First-principles data

With vdW-DF-C09, we obtain for the (010) surface of Mg5VRh6 (space group Cmmm) (6.5 Å film) (remark: doubtful: it includes the strain energy of another functional's geometry) a surface energy γ of 1.83 J/m². Calculations on GaInN₂ (space group Pmc2₁) with DFT-HSE06 yield a mean atomic volume of 13.3 Å3/atom. With HISS, we obtain for CrNb₄Si₃ (101) (space group I4/mcm) (film thickness 10.9 Å) a work function φ of 4.07 eV. With DFT-r2SCAN, we obtain for P substituting for Te in Hf5Te4 (space group I4/m) (1 in 12) an a-axis lattice constant of 10.71 Å, a unit-cell edge length c of 3.756 Å, a ⟨d⟩ from the doped site to its 6 NNs of 2.684 Å and a volume change per atom of -1.135 %. With DFT-r2SCAN, we obtain for a slab model of the (001) surface of CuNiTe (~12 Å thick, indexed on the ordered crystal's axes, outermost Cu replaced by Fe) a density of states N(E) averaged over approximately E_F ± 0.2 eV of 0.636 states/eV per atom, a degree of spin polarisation around E_F of -33.26 % and a max. atomic spin moment m_s of 3.113 μ_B. Calculations on a two-dimensional (2D) nanosheet of Ga₂SSe (space group Pmn2₁) (thickness of 2 layers) with HSE06+D3 yield an electron affinity of 3.55 eV. With DFT (LDA), we obtain for a Lu substitutional on vanadium in B2 RuV (25% Lu-doped) a density of states N(E) averaged over approximately E_F ± 0.4 eV of 1.253 states/eV per atom. With DFT-PBEsol, we obtain for a neutral missing Zn atom (site 2 of 3) in zinc monoxide (ZnO) (space group R3m) (supercell of 24 atoms, under oxygen-rich conditions) a formation enthalpy of 2.56 eV.